| Formula | Space group | Case | Theory | Result | experiment |
|---|---|---|---|---|---|
| Ge2ZrTiO6 | No. 107 | - | r2SCAN | density 4.710 g/cm³; mean distance to the nearest neighbour 1.950 Å; lattice constant a 5.420 Å; lattice constant c 9.130 Å; mean distance from the Ge site to its 8 nearest neighbours 2.557 Å | - |
| vacancy-ordered double perovskite cesium chloroplatinate | - | (001) plane strained biaxially by -0.75% | PBEsol | density 4.258 g/cm³; mean distance to the nearest neighbour 2.603 Å; shortest distance from Cl to its first shell of neighbours 2.322 Å; longest distance from Cl to its first shell of neighbours 2.322 Å; strain normal to the (001) plane 0.631 % | unstrained Cs2PtCl6 (Fm-3m): density 4.197 g/cm³ |
| beta-cristobalite silicon dioxide | No. 227 | (110) plane strained biaxially by +1% | PBE | density 1.899 g/cm³; mean distance to the nearest neighbour 1.621 Å; shortest distance from Si to its first shell of neighbours 1.618 Å; longest distance from Si to its first shell of neighbours 1.625 Å; strain normal to the (110) plane -0.829 % | unstrained SiO2 (β-cristobalite, Fd-3m): density 2.2 g/cm³ |
| CuZnO2 | No. 187 | - | PBE | density 5.840 g/cm³; mean distance to the nearest neighbour 2.018 Å; lattice constant a 3.496 Å; lattice constant c 4.323 Å; mean distance from the Cu site to its 5 nearest neighbours 2.076 Å | - |
| ZrSnS2Se2 | No. 156 | - | PBE+D3(BJ) | density 5.057 g/cm³; mean distance to the nearest neighbour 2.615 Å; lattice constant a 3.713 Å; lattice constant c 11.88 Å; mean distance from the Zr site to its 6 nearest neighbours 2.625 Å | - |
| Zr6AlSiC4 | No. 187 | - | PBEsol | density 5.906 g/cm³; mean distance to the nearest neighbour 2.385 Å; lattice constant a 3.311 Å; lattice constant c 19.26 Å; mean distance from the Zr site to its first shell of neighbours 2.310 Å | - |
| BaGa2Al2 | No. 12 | - | PBEsol | density 4.868 g/cm³; mean distance to the nearest neighbour 2.806 Å; lattice constant a 11.94 Å; lattice constant b 4.526 Å; lattice constant c 9.045 Å; β of the conventional cell 112.5 ° | - |
| ZrSi5C6 | No. 156 | - | LDA | density 3.788 g/cm³; mean distance to the nearest neighbour 1.902 Å; lattice constant a 3.135 Å; lattice constant c 15.64 Å; mean distance from the Zr site to its 4 nearest neighbours 2.106 Å | - |